Simulation summary

## Ge(100)-(2×1) with one SH and one H on each dimer, all SH on the same side of the dimer row, etch step (*Ge)2(*GeH)Ge(SH) + HF(g) + H2O(g) → (*Ge)(*GeH)GeF(SH) + *GeH + H2O(g) (HF breaking the Ge-Ge back bond, with H2O as the proton's relay), the site Ge atom begins bonded to S at 2.26 Å and to Ge at 2.45, 2.46, 2.50 Å, 1.28 nm² lateral cell
r²SCAN+rVV10 results
ΔZPE of activation from the adsorbed state: -0.14 eV
ZPE(TS) − ZPE(separated reactants): 0.02 eV
ZPVE correction to the pre-reaction co-adsorption energy of both molecules: 0.16 eV
reaction ZPE change, ΔZPE_rxn (separated products minus separated reactants): 0.00 eV

## hydroxylated α-cristobalite SiO2(101) (single silanols, 4.9 OH/nm²), reaction La-O-H* + SiH(NMe2)3 → La-O-SiH(NMe2)2* + HNMe2 (next cycle's ligand exchange; following O-H* + LaCp3 → O-La(C5H5)2* + CpH and then O-La(C5H5)2* + H2O → O-La(C5H5)(OH)* + CpH and then O-La(C5H5)(OH)* + H2O → O-La(OH)2* + CpH; the grafted La is bonded to two O and two OH of the surface), calculated in a cell of 1.63 square nanometers
r²SCAN+rVV10 results
remark: the reference surface relaxed to a lower form; the starting fragment isn't quite the equation's
ΔZPE (adsorbed reactants → transition state): 0.00 eV
ΔZPE‡ relative to the separated reactants: 0.06 eV
zero-point correction to the adsorption energy of the unreacted molecule: 0.07 eV
ΔZPVE from isolated reactants to isolated products: 0.02 eV

## Si(100)-(2×1), with one Br on each dimer atom, etch step (*Si)2(*SiBr)SiBr + Cl2(g) → (*Si)2SiBrCl + *SiBrCl (Cl2 breaking the Si-Si dimer bond), 1.18 nm² cell
r²SCAN+rVV10 results
ZPE correction to Ea (adsorbed state → TS): -0.01 eV
ZPE correction to ETS (referenced to the separated reactants): 0.00 eV
ΔZPE for reactant adsorption: 0.01 eV
ZPE(product) − ZPE(separated reactants): 0.04 eV

## β-phase Si3N4 (10-10) surface functionalized with NH2 at 4.5 groups/nm² and NH at 4.5 groups/nm², etch step (*N)Si(OH)3 + H2O(g) → *NH + Si(OH)4(g) (H2O breaking the last Si-N back bond; once the site has reacted with 2 H2O; the site also has a dative bond to *NH2), computational cell spanning 1.32 nm² in the surface plane
r²SCAN+rVV10 results
ZPE correction to Ea (adsorbed state → TS): -0.08 eV
ZPE correction to ETS (referenced to the separated reactants): 0.03 eV
ΔZPE for reactant adsorption: 0.11 eV
zero-point correction ΔE_ZPE to the energy of reaction from isolated reactants to isolated products: -0.04 eV